Computed values

PBE gives orthorhombic P₂TeO₈ (No. 58) ((001) in-plane biaxial strain of +4.5%) a strain energy per atom of 13.68 meV atom⁻¹ and a mean biaxial stress (tension positive) of 4.152 GPa.
MACE-MPA-0 (machine-learned potential) predicts that Sr3Ru2SnO9 (Cmmm) (+1.5% biaxial strain in the (001) plane, other dimensions held) has a strain energy per atom of 6.120 meV atom⁻¹ and a mean biaxial stress (tension positive) of 4.792 GPa.
PBE predicts that LiLaPbP2 (Pmmm) (-2.25% biaxial strain in the (001) plane) (remark: doubtful) has a strain energy per atom of 10.74 meV atom⁻¹.
PBE gives cubic Si₄GeC₃ (No. 215) (-1% axial strain in the [111] direction) a strain energy per atom of 1.168 meV atom⁻¹ and a uniaxial stress (+ tensile, − compressive) of -2.983 GPa.